DFT results

formula; symmetry; case; functional; remark; result
non-crystalline Ga-Zn oxide of metal composition Ga:Zn = 1:1; -; "Zn atom (neighbours O at 1.87, 1.90 and 1.91 Å; nearest metal Ga at 3.03 Å; 2.11 Å from the defect) at an O vacancy (charge +1; the missing O was bonded to 1 Ga and 3 Zn; nearest metals Ga at 1.8 Å, Zn at 2.1 Å, Zn at 2.7 Å, Ga at 2.8 Å and Zn at 3.1 Å)"; LAK on r2SCAN geometries; "a learned potential made the glass; this form is never the stable one in HSE06"; "s contribution to the local spin moment in the PAW sphere -0.002 electrons; α minus β p-electron population in the atom's PAW sphere 0.005 electrons; d spin density integrated over the atom's PAW sphere 0.011 electrons"
rock salt ZnO with Mg on 50% of the cation sites; -; stress-free, one quasi-random Zn24Mg24O48 cell; r2SCAN+rVV10; -; "mean Bader net atomic charge on zinc 1.32 e; mean Bader net atomic charge on magnesium 1.75 e; mean Bader net atomic charge on oxygen -1.53 e"
hcp Ru asymmetric GB, 85°, (1 -1 0 1)/(-5 6 -1 -7); -; -; RPBE; not checked against measurements; grain boundary energy per unit area 1.7 J m⁻²
CH3O(ads) → HCHO(ads) + H(ads) on Si-terminated RhSi(011) (MnP type, axes b < a < c); -; -; optB88-vdW//rev-vdW-DF2; the same calculation in rev-vdW-DF2 missed its lab check; barrier height from the adsorbed reactant to the transition state 1.35 eV
D022 VNi3; -; after r2SCAN structural relaxation; GGA-PBEsol; -; "ρλ along the a axis at constant λ 11.9 ×10⁻¹⁶ Ω m²; resistivity–mean free path product for transport along c, constant-λ approximation 11.4 ×10⁻¹⁶ Ω m²; ratio λ/⟨σ⟩ of mean free path to direction-averaged conductivity (constant λ) 11.7 ×10⁻¹⁶ Ω m²"
tungsten (W); Im-3m, cubic; free-standing wire, 0.86 nm across and running along [111],, 10-atom repeat unit; r2SCAN meta-GGA; not checked against measurements; "energy ΔE above the bulk crystalline phase (T = 0 K) 1.789 eV atom⁻¹; effective surface energy γ_eff at 0 K (excess energy per nominal area) 3.86 J m⁻²"
wurtzite GaN co-doped with Li (12.5% of cation sites) and Zr (25% of cation sites); -; unstressed, disorder represented by a single Ga30Zr12Li6N48 quasirandom cell; r2SCAN meta-GGA; the same calculation in HSE06 missed its lab check; calculated E_gap (counting any defect levels) 2.00 eV
clean Rh(111) surface; -; Si atom (bonded to 4 Cl) of intact adsorbed SiCl4, surface coverage 1.01 nm⁻²; r2SCAN ΔSCF on r2SCAN+rVV10 geometries; "its lab check passed, but had no case like this; at best metastable, as a reacted form is lower"; Fermi-referenced Si 2p3/2 XPS binding energy calibrated to a single measured peak 103.49 eV
freestanding ZnO thin film with (0001) orientation and 4 cation layers derived from the wurtzite structure (P63mc); -; 2×2 cell, with 1 × (O²⁻ added on the positive face and O²⁻ taken off on the negative face) per 36 Å² cell; HSE06 on r2SCAN+rVV10 geometries; not checked against measurements; "surface energy per unit area (mean of both faces) 1.48 J m⁻²; ΔE vs. bulk WZ (P63mc) 416.3 meV per cation; vacuum level offset ΔE_vac (positive polar face minus negative polar face) 0.05 eV"
amorphous In-Ga oxide (In:Ga = 2:1); -; "In atom (bonded to 5 O and 1 H; to 6 O without the defect; 1.99 Å from the defect) at interstitial H (charge -1; as H on metal; nearest metals In at 1.9 Å, In at 2.0 Å, In at 2.4 Å, Ga at 2.7 Å and Ga at 3.2 Å)"; HSE06 on r2SCAN geometries; "such values missed their lab check, which had only other elements; a learned potential made the glass; usually not the lowest form at this charge"; ¹¹⁵In NMR quadrupolar coupling parameter C_Q 218 MHz
clean RuAl(110) surface; -; Cl atom (bonded to Si, and to Ru of the surface) of intact adsorbed SiH3Cl, surface coverage 1.00 nm⁻²; r2SCAN ΔSCF on r2SCAN+rVV10 geometries; "not checked against measurements; at best metastable, as a reacted form is lower"; "Cl 2p3/2 XPS chemical shift referenced to Cl bonded to Si in the free SiH3Cl molecule after addition of the adsorbate-free surface's work function -1.25 eV; initial-state contribution to the Cl 2p3/2 core-level shift relative to Cl bonded to Si in gas-phase SiH3Cl, with the work function of the adsorbate-free surface added 1.37 eV; final-state component ΔE_final of the Cl 2p3/2 shift from Cl bonded to Si in SiH3Cl gas, after addition of the work function of the surface without adsorbate -2.62 eV"
clean TiN(100) surface; -; "reaction [C5H7O2]* + Hf(NMe2)4 → NMe2* + [C5H7O2]Hf(NMe2)3* (Hf(NMe2)4 = tetrakis(dimethylamido)hafnium) at a full inhibitor layer of acetylacetone (enol) (bound by Hacac → C5H7O2* + ½ H2; 3.4 per nm²), supercell area 1.78 nm², p_gas = 10 Pa"; transition-state theory on rev-vdW-DF2//r2SCAN+rVV10; "not checked against measurements; from a constrained structure, not a true saddle; with estimated vibrations"; log10 of the fraction of impinging molecules that react at 250 °C -42.9
HN(CH3)2* → N(CH3)2* + H* on Ni/Si-terminated NiSi(111); -; -; harmonic transition-state theory on rev-vdW-DF2; this method missed its lab check on barriers; "base-10 logarithm of the forward reaction rate constant in s⁻¹ at 200 °C 6.5; base-10 logarithm of the forward reaction rate constant in s⁻¹ at 300 °C 7.6; base-10 logarithm of the forward reaction rate constant in s⁻¹ at 400 °C 8.4; log10(k_rev/s⁻¹) at 300 °C, per site at unit coverages 2.8; log10 of the reaction probability per gas-surface collision at 300 °C 0.0"
alpha-quartz silica; -; N interstitial (N_i), charge 0, spin 1/2, about C1 symmetry, nucleus: N with 1 O at 1.31 Å and 2 Si at 1.74 Å, part of the defect, 1.31 Å from the atom with the most spin; HSE06 hybrid DFT; -; "smallest-magnitude principal value of the ¹⁴N hyperfine tensor -8.86 MHz; ¹⁴N A-tensor eigenvalue of intermediate magnitude -9.36 MHz; principal ¹⁴N hyperfine coupling constant of largest magnitude 49.4 MHz; core-polarization correction to the ¹⁴N Fermi-contact hyperfine coupling -18.8 MHz"
gas-phase electron-impact dissociative ionization e + BOCl2 → BOCl⁺ + Cl + 2e; -; -; r2SCAN-D4//ωB97X-D3(BJ); not checked against measurements; E_th (thermochemical, 0 K) 13.55 eV
12.5 cat.% Ta-doped tetragonal HfO2 (P42/nmc) with compensating vacancies on 3.12% of cation sites; -; unstressed, disorder represented by a single Hf27Ta4O64 quasirandom cell; GGA-PBEsol; "not checked against measurements; the tetragonal cell is distorted, and is tetragonal only on average"; "pseudocubic lattice parameter, shortest axis 5.037 Å; second-longest pseudocubic lattice parameter 5.051 Å; longest pseudocubic axis 5.180 Å"
Al3Sc; Pm-3m; randomly placed interstitial C atoms, 2.9 per 100 lattice sites; GGA-PBEsol; -; "crystallographic density D_x 3.09 g/cc; ΔV/V_0 vs. the defect-free crystal with equal site count (uncertainty ≥ 0.5 percentage points) 1.1 %"
reaction MoCp2* + O* → Mo(cyclo[CCHCHCHCH])(Cp)* + OH* on Mo(321); -; -; optB88-vdW//rev-vdW-DF2; this method puts whole depositions too far uphill; ΔE_r (each adsorbed species calculated separately) 0.05 eV
Sr-substituted ZnO (P63mc, Zn-site dopant fraction 6.25%, dopant concentration 2.6×10²¹ cm⁻³); -; neutral dopants in a periodic supercell, undoped r2SCAN lattice parameters, without SOC; LAK on r2SCAN geometries; the same calculation in HSE06 missed its lab check; calculated doped-minus-undoped band gap difference using the host-like band edges 0.106 eV
tungsten disilicide (WSi2); I4/mmm, tetragonal; Cu interstitial (Cu_i); RPBE on r2SCAN geometries; "not checked against measurements; may not be converged with the cell's size"; E_sol(Cu) vs. bulk Cu 3.47 eV
Al3Ir; P6_3/mmc, hexagonal; Al-on-Ir antisite defect (Al_Ir); r2SCAN + defect scattering theory; "not checked against measurements; the lattice has imaginary phonons in one or more functionals"; "direction-averaged residual resistivity per atomic percent in the dilute limit 57.4 μΩ cm per at.%; a-axis residual resistivity per atomic percent in the dilute limit 53.1 μΩ cm per at.%; dilute-limit defect resistivity per at.% for current along c 66.1 μΩ cm per at.%"
cleavage of the RhF(CO)–CO bond in gas-phase RhF(CO)2; -; -; PBE0-D3(BJ)//ωB97X-D3(BJ); "not checked against measurements; a ground state's spin is unsure"; bond dissociation energy D_0 1.93 eV
initially bare bixbyite In2O3(111), after replacing 10.1 O per nm² by S; -; reaction O(surface) + H2S(g) → S(surface) + H2O(g), 1.78 nm² cell; RPA@PBEsol//r2SCAN+rVV10; "not checked against measurements; a rebuilt layer, which a real surface needn't reach"; avg. reaction energy, zero to current coverage -0.59 eV
the gas-phase reaction NiCl2(cod) → NiCl2 + cod; -; cod: 1,5-cyclooctadiene; ωB97M-V//PBE0-D3(BJ); "not checked against measurements; unsure, as CCSD(T) disagrees; a ground state's spin is unsure"; "ΔH_diss(298 K) of the bond 121.3 kJ mol⁻¹; Gibbs free energy change of the reaction at 298 K and 1 bar 70 kJ mol⁻¹; Gibbs free energy change of the reaction at 500 K and 1 bar 36 kJ mol⁻¹; Gibbs free energy change of the reaction at 700 K and 1 bar 3 kJ mol⁻¹"
bare α-Al2O3(0001); -; ordered monolayer of the carboxylic acid C12H22O2 (R-COOH → RCOO* + H*, R = undec-10-enyl, H* on a surface anion), 5.11 molecules per nm², 1 per cell; r2SCAN+rVV10 on rev-vdW-DF2 geometries; not checked against measurements; energy change per molecule on reaction of the gas with the uncoated surface (negative if energy is released) -3.09 eV
amorphous In-Ga-Zn oxide (In:Ga:Zn = 1:1:4); -; "In atom (neighbours O at 2.01, 2.09, 2.17, 2.20 and 2.22 Å; nearest metal Zn at 2.67 Å; 4.36 Å from the defect) at an O vacancy (charge +1; the missing O was bonded to 1 Ga and 3 Zn; nearest metals Ga at 1.7 Å, Zn at 1.7 Å, Zn at 2.2 Å, Zn at 2.6 Å and Zn at 2.9 Å)"; r2SCAN meta-GGA; "not checked against measurements; a learned potential made the glass; this method's Ga and In couplings were 30 to 70% too small in two measured radicals; the isotropic part lacks core polarization; this form is never the stable one in HSE06"; "¹¹⁵In isotropic hyperfine coupling constant 40.5 MHz; smallest-magnitude principal value of the ¹¹⁵In hyperfine tensor 39.3 MHz; principal hyperfine parameter A_ii of ¹¹⁵In (second largest in magnitude) 39.5 MHz; strongest principal hyperfine coupling to the indium-115 nucleus 42.8 MHz"
aqueous ligand substitution [MoF2(OH)2(H2O)2] + HF → [MoF3(OH)(H2O)2] + H2O; -; -; r2SCAN-D4/SMD//B3LYP-D4 with no outer waters; not checked against measurements, and ωB97M-V/SMD's mean absolute error on binding constants is 8.1 log units; decimal logarithm of the equilibrium constant K at 25 °C 6.6
t-phase HfO2 (space group P42/nmc) with 12.5 cation% La and 12.5 cation% Nb; -; unstressed, disorder represented by a single Hf24La4Nb4O64 quasirandom cell; HSE06 hybrid DFT; "not checked against measurements; the tetragonal cell is distorted, and is tetragonal only on average"; calculated E_gap (counting any defect levels) 4.72 eV
diffusion of the Ge interstitial or interstitialcy along the Σ19 (331)[1-10] symmetric tilt grain boundary in diamond-cubic Si; -; defect charge state 0; GGA-PBEsol; not checked against measurements; defect formation energy difference ΔE_f (segregated minus in bulk Si, negative if bound) -1.14 eV
the gas-phase dissociative electron attachment e⁻ + InF3(C2H4) → InF2(C2H4) + F⁻; -; -; CCSD(T)//ωB97X-D3(BJ); not checked against measurements; E_th (thermochemical, 0 K) 1.42 eV
amorphous InGaZnO4 of low density (4.75 g/cm³); -; Zn atom (bonded to 4 O at 1.91 to 2.03 Å), defect-free, quenched sample 7; HSE06 on r2SCAN geometries; "such values missed their lab check; a learned potential made the glass"; ⁶⁷Zn quadrupole coupling C_Q (eQV_zz/h) 31.1 MHz
P-doped wurtzite Al0.75Sc0.25N (2.08% anion substitution); -; unstressed, disorder represented by a single Al36Sc12PN47 quasirandom cell; DFT-LDA; the same calculation in r2SCAN+rVV10 missed its lab check; "basal-plane high-frequency permittivity ε_∞,11, 3 ∥ c 5.26; electronic contribution-only relative permittivity ε_∞,33, 3 ∥ c 5.60"